Computed values

We ran PW91 on orthorhombic Y₃Sb₂P (#71) (remark: doubtful: it includes the strain energy of another functional's geometry) and found that its formation energy is -1.3 eV/atom. We ran GGA-PBE on trigonal ordered Al₀.₇₅In₀.₂₅N (#156) and found that its formation energy is -0.9 eV/atom. When D022 niobium trialuminide is calculated with GGA-PBEsol, the formation energy is -0.4 eV/atom. In the lab, Mg2SiO4 (Fd-3m) shows a formation enthalpy of -2127 kJ/mol (ringwoodite, 298 K). We ran RPBE on cubic dimagnesium silicate (#227) (remark: doubtful: it includes the strain energy of another functional's geometry) and found that its formation energy is -2.6 eV/atom. We ran r2SCAN+rVV10 on an isolated sheet of alpha-tin(II) oxide (#129) (1 layer) and found that its formation energy is -1.3 eV/atom. We ran GGA-PBEsol on orthorhombic ordered ZnSe₀.₅S₀.₅ (#31) and found that its formation energy is -0.7 eV/atom. We ran GGA-PBE on trigonal MoTiC (#156) and found that its formation energy is -0.5 eV/atom. When In2Al3P2As3 (R3m) is calculated with GGA-PBEsol, the formation energy is -0.4 eV/atom. We ran GGA-PBEsol on an isolated sheet of Sn₃MgO₄ and found that its formation energy is -1.5 eV/atom. When monoclinic Zr₃S₂Se₂Te₂ (#5) is calculated with vdW-DF-cx (remark: doubtful: it includes the strain energy of another functional's geometry), the formation energy is -1.3 eV/atom. When monoclinic SnGe₅ (#12) is calculated with GGA-PBE, the formation energy is 0.0 eV/atom. We ran r²SCAN on orthorhombic Ta₃CN₂ (#38) and found that its formation energy is -1.1 eV/atom. We ran r²SCAN on rhombohedral HgCd₃STe₃ (#160) and found that its formation energy is -0.5 eV/atom. We ran GGA-PBE on monoclinic Bi₃Au₂Ag₂K₈Sb (#8) and found that its formation energy is -0.4 eV/atom. We ran PET-OMat-S (machine-learned potential) on GaAl2AsSb2 (P3m1) and found that its formation energy is -0.2 eV/atom. When monoclinic SnHfS₂Se₂ (#6) is calculated with rev-vdW-DF2, the formation energy is -0.9 eV/atom. We ran WC on rhombohedral lithium bismuthate (#167) and found that its formation energy is -1.2 eV/atom. When V2TaNbO8 (C222) is calculated with GGA-PBE, the formation energy is -2.6 eV/atom. We ran r²SCAN on monoclinic Ru₅Nb₂Ti₃ (#10) and found that its formation energy is -0.6 eV/atom. When monoclinic ordered Ge₁.₅Si₁.₅N₄ (#9) is calculated with LDA (remark: doubtful: it includes the strain energy of another functional's geometry), the formation energy is -1.0 eV/atom. Experimentally, TiSi (Pnma) has a formation enthalpy of -39.2 kcal/mol (298 K). We ran GGA-PBEsol on FeB-type TiSi (Pnma) and found that its formation energy is -0.9 eV/atom. When Ti3InO6 (R3) is calculated with LDA (remark: doubtful: it includes the strain energy of another functional's geometry), the formation energy is -2.9 eV/atom. We ran r²SCAN on PtNi3Ge2Si2 (Amm2) and found that its formation energy is -0.3 eV/atom. When monoclinic PbSiSn₂ (#8) is calculated with GGA-PBEsol, the formation energy is 0.2 eV/atom. When trigonal GaIn₂B₃N₃P₃ (#157) is calculated with GGA-PBE, the formation energy is -0.2 eV/atom. We ran MACE-MPA-0 (machine-learned potential) on ScInGaAlO6 (Cm) and found that its formation energy is -2.5 eV/atom. We ran r²SCAN on trigonal Ga₃PAsSb (#156) (remark: doubtful: it includes the strain energy of another functional's geometry) and found that its formation energy is -0.3 eV/atom. When AuCd3 (Pm-3m) is calculated with GGA-PBE (remark: doubtful: it includes the strain energy of another functional's geometry), the formation energy is -0.1 eV/atom. We ran GGA-PBEsol on a sheet of Zr3Se2S4 and found that its formation energy is -1.5 eV/atom. We ran GGA-PBE on Mg8SnSi2Ge (I4/mmm) and found that its formation energy is -0.2 eV/atom. We ran AM05 on tetragonal ordered In₀.₅Ga₀.₅Se (#125) (remark: doubtful: it includes the strain energy of another functional's geometry) and found that its formation energy is -0.4 eV/atom. When tetragonal PtCo₃Fe₄ (#123) is calculated with r²SCAN, the formation energy is -0.2 eV/atom.